Computed values

| crystal | space group | case | theory | remark | result |
|---|---|---|---|---|---|
| OH-terminated α-cristobalite SiO₂(101) with 4.9 single Si-OH groups per nm² | - | band of the symmetric C-H stretch of CH3 bonded to C (one mode per cell) at the reacting site after the step O-MoCl4* + BEt3 → O-MoEtCl3* + BEt2Cl (earlier: MoCl5 binds at O-H and loses Cl as HCl), slab model with a cell area of 1.6 nm² | DFT (PBEsol) | such values missed their lab check in r2SCAN+rVV10; the product may have lower forms | harmonic frequency 2917 cm^-1 |
| amorphous In-Ga oxide (In:Ga = 3:1) | - | O atom (bonded to 4 In; 3.66 Å from the defect) at interstitial H (charge -1; as a hydroxyl; nearest metals In at 2.5 Å, In at 2.6 Å, In at 2.8 Å, In at 3.0 Å and In at 3.3 Å) | DFT (r2SCAN) | such values missed their lab check; a learned potential made the glass; it may ionize in a larger cell; metals trap two of the electrons, and in HSE06 such forms are almost never as stable as charge +1 | oxygen-17 quadrupolar coupling C_Q 0.99 MHz; asymmetry parameter η of the electric field gradient tensor 0.75 |
| TaN | P-6m2 | La migration by the vacancy mechanism, on Ta's site, paired with a vacancy of Ta | DFT (r2SCAN) | this method missed its lab check; may not be converged with the cell's size; a structure wasn't relaxed in its final electronic state | activation energy for diffusion with a frozen-in vacancy concentration 2.41 eV |
| amorphous In-Ga-Zn oxide (In:Ga:Zn = 3:1:1) | - | O atom (bonded to 3 In at 2.10 to 2.14 Å), defect-free, quenched sample 8 | LAK on r2SCAN geometries | such values missed their lab check; a learned potential made the glass | oxygen-17 quadrupolar coupling C_Q 4.04 MHz |
| reaction AlH3(N(CH3)3)* → AlH2(N(CH3)3)* + H* on Al-terminated γ-TiAl(110) precovered with 17.5 Al per nm² | - | periodic surface cell of 1.37 square nanometres | harmonic transition-state theory on RPBE//rev-vdW-DF2 | may be too fast, as any rise to the separated fragments isn't counted | log₁₀ of the forward rate constant k_f (s⁻¹) at 200 °C 10.5; log₁₀ of the forward rate constant k_f (s⁻¹) at 300 °C 11.1; log₁₀ of the forward rate constant k_f (s⁻¹) at 400 °C 11.4; log10 of the fraction of gas-phase collisions with the surface that lead to reaction at 300 °C -2.4 |
| gas-phase protolysis TaH2Cp2I + HI → TaHCp2I2 + H2 | - | - | ωB97X-D3(BJ) | - | entropy change from separated reactants to the transition state on the singlet potential energy surface at 298 K and 1 bar -133.3 J/(mol K); ZPVE term in the enthalpy barrier for the singlet channel with respect to infinitely separated reactants 2.2 kJ/mol |
| free-standing β-Ga₂O₃ (100) slab (C2/m phase) with 6 cation layers | - | Al-doped, 1 Al for Ga per 35 Å² cell, dopants in the second cation plane, bare, 2 × 1 lateral supercell, indexing cell 12.2 × 3.0 × 5.8 Å | r2SCAN+rVV10 | not checked against measurements | solution energy (taking up corundum and giving off β-Ga2O3) 0.113 eV per Al; change in vacuum-level discontinuity on dopant incorporation (surface near the dopants minus remote surface) 0.00 eV |
| O interstitial in amorphous In-Ga-Zn-O (In:Ga:Zn = 1:2:1) | - | charge -2, as an oxide ion, with O bonded to Ga at 1.89 Å, Ga at 1.89 Å, Ga at 1.96 Å, Zn at 2.22 Å | DFT (r2SCAN) | a learned potential made the glass | highest harmonic vibrational frequency of the defect atoms (host fixed) 647 cm^-1; Bader charge of that O -1.34 e |
| Co(iPr-dad)2 adsorbed on Si-terminated CoSi2(111) precovered with 4.0 CH3 per nm² | - | 1.49 nm² cell, iPr-dad: 1,4-diisopropyl-1,4-diazabutadiene | optB88-vdW//rev-vdW-DF2 | the same calculation in rev-vdW-DF2 missed its lab check on clean surfaces | chemisorption or physisorption energy (negative if bound) -1.33 eV; E_ads − E_ads(clean surface), positive if weaker 0.37 eV |
| trigonal Pt₂Al₃ | P3̄m1 | suspended (0001)-oriented film, 3.11 nm in thickness,, 30-atomic-layer slab, Al-terminated on both sides, unrelaxed spacing of 0.97 Å to the subsurface Pt layer | DFT (r2SCAN) | - | optimized spacing between layers 1 and 2, counted from the top surface 0.825 Å; optimized spacing between layers 2 and 3, counted from the top surface 0.812 Å; optimized spacing between layers 3 and 4, counted from the top surface 0.983 Å |
| α-quartz germanium dioxide | - | N-for-O substitution, net spin moment: 2 μB for charge +1, 1 μB for charge 0 | hybrid DFT (HSE06) | the same atoms are lower as another defect | total mass-weighted distortion ΔQ (+1/0) 4.13 amu^½ Å; maximum ionic displacement between the +1 and 0 charge states 0.40 Å |
| amorphous InGaZnO4 with 6.9 OH per nm² | - | band of the O-H stretch of OH bonded to Ga (one mode per cell) at the reacting site after the step O-HfCl3* + H2O → O-HfCl2(OH)* + HCl (earlier: HfCl4 binds at O-H and loses Cl as HCl), 1.2 nm² cell | DFT (PBEsol) | such values missed their lab check in r2SCAN+rVV10; one small patch, and a learned potential made the glass; other bonds also changed, which the equation doesn't show; the product may have lower forms | harmonic frequency 3721 cm^-1 |
| amorphous In-Zn oxide (In:Zn = 1:2) | - | In atom (bonded to 4 O; to 5 O without the defect; 2.76 Å from the defect) at an O vacancy (charge +2; the missing O was bonded to 1 In and 3 Zn; nearest metals Zn at 2.0 Å, Zn at 2.1 Å, Zn at 2.5 Å, In at 2.8 Å and In at 2.9 Å) | DFT (r2SCAN) | such values missed their lab check, which had only other elements; a learned potential made the glass; includes a lasting rearrangement of the glass | nuclear quadrupole interaction constant C_Q(¹¹⁵In) 209 MHz; asymmetry parameter η of the electric field gradient tensor 0.46 |
| Si–H oxidation in Si(GeH₃)₃–H (SiGe cluster model) by H₂SO₅(aq) | - | one-step oxidation by 1 molar preassociated etchant with 3 added explicit waters | r2SCAN-D4/SMD//B3LYP-D4 | this method missed its lab check | Gibbs free energy of association of the separated reactants into the reactant complex at 25 °C 31.4 kJ/mol; activation free energy ΔG‡ with respect to the isolated reactants for Si–H/O–O cleavage and Si–O/H–O formation with 2 H transferred at 25 °C 72.8 kJ/mol; G(product complex) − G(separated reactants) at 25 °C -385.0 kJ/mol |
| substrate-free HfO₂ film with a thickness of 6 cation layers, cut parallel to the (100) plane of the polar Pca21 crystal | - | bulk P along [001], HCl surface density of 2 per 25 Å² on each of the two faces | HSE06 on r2SCAN+rVV10 geometries | not checked against measurements; the bare film is only metastable | E_ads per HCl on the clean slab (negative if exothermic) -1.139 eV |
| V_O + 2 H near the a-SiO₂/a-InGaZnO₄ interface | - | within non-crystalline InGaZnO₄, 2.2 Å from interface no. 2 | TASK | one site in one model; a metastable level in HSE06; the glass itself may hold the carrier; the passivant doesn't stay bonded at the defect; includes a wider rearrangement of the stack; an unsure charge correction; the same calculation in HSE06 missed its lab check | thermodynamic transition level ε(+3/+2) relative to the valence band maximum of amorphous InGaZnO₄ 0.98 eV |
| Ru(101̄0) slab, initially bare, with H surface coverage of 6.5 atoms per square nanometre | - | in-plane supercell area: 0.92 nm2 | rev-vdW-DF2//r2SCAN+rVV10 | its electronic state is in doubt; r2SCAN+rVV10 missed its lab check on level shifts; r2SCAN+rVV10's magnetism here may be an artefact | E_vac − E_F 5.54 eV; ΔΦ relative to the unmodified surface 0.53 eV |
| cubic scandium oxide | - | N-for-O substitution next to interstitial H, charge 0, atom: Sc with 5 O at 2.11 to 2.14 Å, 1 N at 2.14 Å and 1 H at 2.18 Å, 2.1 Å from the defect | HSE06 ΔSCF on r2SCAN geometries | such values missed their lab check, which had only other elements | Sc 2p binding energy shift with respect to the corresponding site in the pristine bulk -0.38 eV; Sc 2p core-level shift with respect to the site-averaged pristine bulk value -0.41 eV |
| tetragonal La₅Cu₄As₄O₄Cl₂ | I4/mmm | cell and coordinates from the r²SCAN meta-GGA | DFT (r2SCAN) | - | Fermi velocity averaged over the Fermi surface 5.04 ×10⁵ m/s |
| H in place of one Pt atom in the top plane of the Pt(111) surface | - | H sits at the side of the vacancy, whose formation is included | r2SCAN+rVV10 on rescaled rev-vdW-DF2 geometries | the same calculation in rev-vdW-DF2 missed its lab check on pure metals | defect formation energy of substitutional H at Pt site, referenced to gaseous ½ H₂ and elemental solid Pt 0.40 eV; energy change on moving the impurity to this site from an equivalent site 4.6 Å below the surface -0.06 eV |
| one adsorbed Cu atom at an A-type step (square microfacet) of Cu(111) with an alternating Cu–Sn step edge | - | - | transition-state theory on RPBE with r2SCAN+rVV10's prefactor | the same calculation in r2SCAN+rVV10 missed its lab check on barriers; the adatom is metastable, as it's lower once it enters or rearranges the surface; the added element's arrangement is assumed; the prefactor is assumed, and may be tenfold off; only a scale, as the barrier is under 3 kT | terrace diffusion hop rate per path at 25 °C 3e+11 s⁻¹; terrace diffusion hop rate per path at 100 °C 4.9e+11 s⁻¹; terrace diffusion hop rate per path at 250 °C 8.4e+11 s⁻¹; terrace diffusion hop rate per path at 400 °C 1.1e+12 s⁻¹ |
| NiSi2 | Fm-3m | N migration by the interstitial mechanism | PBEsol on rescaled r2SCAN geometries | not checked against measurements | migration energy for three-dimensional diffusion excluding zero-point energy 0.31 eV; migration energy E_m for three-dimensional diffusion including r2SCAN ZPE 0.28 eV |
| TiN(100) surface without adsorbates | - | one impact of a neutral 50 eV Ar atom, at normal incidence, aiming point 0.1 Å from the highest-lying atom (N), impact line 0.10 Å from top N and 0.10 Å from Ti 2.2 Å deeper than the top, slab temperature 0 K, depths taken below the host's highest atom, negative above it | r2SCAN molecular dynamics | one trajectory, not a mean | E_kin of the slab at 232.3 fs 12.17 eV; E_kin of the slab at 522.6 fs 8.65 eV |
| magnesium oxide | - | Os-for-Mg substitution, net spin moment: 1 μB for charge +1, 0 μB for charge 0 | r2SCAN + one-dimensional multiphonon theory with HSE06 coupling | the carrier changes its orbital on the way; from an extrapolated curve; other routes probably dominate; such values missed their lab check badly, and real capture can be far faster | hole capture cross section by direct multiphonon emission at 300 K for the defect in charge state 0 1.5e-24 cm² |
| cyclo-CH₂CH₂CH₂CH₂CH₂ adsorbed on Rh(100) | - | - | rev-vdW-DF2 | - | largest C-C bond length inside the adsorbate 1.55 Å |
| zinc-blende GaP | F-43m | Os on Ga's site, charge 0, spin 1/2, about C3v symmetry, nucleus: Os with 4 P at 2.27 to 2.30 Å, part of the defect and with the most spin | DD-PBE0 on HSE06 geometries | transition-metal guests' couplings missed their lab check; the orbital term is left out, and may be large; the isotropic part lacks core polarization | b(¹⁸⁹Os) (with A∥ = a + 2b) 86.7 MHz |
| V_Al near the Si₃N₄/Al₀.₂₅Ga₀.₇₅N interface on the polar faces of Al₀.₂₅Ga₀.₇₅N | - | 1.4 Å into the Al₀.₂₅Ga₀.₇₅N from interface 2 (N-face (0001̄) Al₀.₂₅Ga₀.₇₅N against Si₃N₄), site bonded to 4 N | hybrid DFT (HSE06) | one site in one model; includes a wider rearrangement of the stack; not converged with the cell's size; this method missed its lab check | U_eff (q = -2) 0.28 eV |
| interphase-boundary diffusion of Ag along coincidence-matched Cu(111)/Al-terminated α-Al₂O₃(0001) | - | 13:4 heterointerface supercell, azimuthal angle 13.9°, misfit strain of -4.2% and -4.2% accommodated in Al₂O₃ | RPBE | the same calculation in r2SCAN missed its lab check; an idealized interface; metastable, as the host can rebuild around the defect; the cell's two interfaces act on each other across the thin layer | energy difference between the Ag interstitial or interstitialcy and the most stable state of Ag there 0.70 eV |
| dissociation of adsorbed CH₃N(CH₃)CH₂CH₂NCH into adsorbed CH₃N(CH₃)CH₂CH₂N and CH on the Al-terminated Ni₂Al₃(101̄1) surface | - | - | optB88-vdW//rev-vdW-DF2 | the same calculation in rev-vdW-DF2 missed its lab check | intrinsic activation energy of the surface step, from the adsorbed reactant 1.25 eV |
| inward diffusive transport of B at the mixed Si–Ti termination of Ti₅Si₃(0001) | - | B coverage 2.1 atoms/nm², from the most stable surface site to the most stable subsurface site up to 2.15 Å deep | BEEF-vdW + harmonic transition-state theory on rescaled rev-vdW-DF2 geometries and vibrations | not checked against measurements | log₁₀[k(200 °C)/s⁻¹] 9.9; log₁₀[k(300 °C)/s⁻¹] 10.4; log₁₀[k(400 °C)/s⁻¹] 10.8 |
| H loss from SiH₂I₂* to form SiHI₂* and H* on the Si-terminated (112) facet of tetragonal-phase WSi₂ already carrying 14.5 Si adatoms per nm² | - | periodic surface cell of 1.24 square nanometres | rev-vdW-DF2 | not checked against measurements; the surface itself rearranges; the layer rearranges into a lower form than its reference; an adsorbed state may be short-lived; the search may have missed a lower arrangement of the layer | reaction energy with each species adsorbed separately -1.26 eV |
| an extra Rh atom in amorphous Na2Si2O5 | - | charge +1, Fermi level at mid-gap, mean over cells' lowest sites | PBEsol on r2SCAN geometries | not checked against measurements; a learned potential made the glass | E_sol vs. bulk Rh 2.70 eV; solution energy (atomic Rh reference) -3.97 eV |